[DFT-PBE] PdTiSb (P4/nmm, No. 129): net magnetization = 0.00 μB per atom
[r2SCAN+U] Co2Sr2O5 (I-42m, No. 121): net magnetization = 0.00 μB per atom
[DFT-PBE] SnRh2Eu (Cmcm, No. 63): net magnetization = 1.66 μB per atom
[r2SCAN+rVV10] CaPbC2O6 (R-3, No. 148): net magnetization = 0.00 μB per atom
[optB86b-vdW] ErNaTe2 (R-3m, No. 166) (remark: 4f moments left out): net magnetization = 0.00 μB per atom
[DFT-r2SCAN] LaAu2Sn (R-3m): net magnetization = 0.00 μB per atom
[DFT-PBE] CoCeAs (F-43m, No. 216): net magnetization = 0.00 μB per atom
[DFT-r2SCAN] Be4Re2C3 (P63/mmc, No. 194): net magnetization = 0.00 μB per atom